Calculations on Ni6CuAu in P2/c (superlattice with 2/2 periodicity) with DFT (PBEsol) (remark: doubtful: differences from other cells or methods may come from unequal k-meshes, smearings or other settings) yield a largest spin moment on one atom of 0.562 μB.
Calculations on KEuO2 in R-3m with r2SCAN meta-GGA yield a largest spin moment on one atom of 5.926 μB.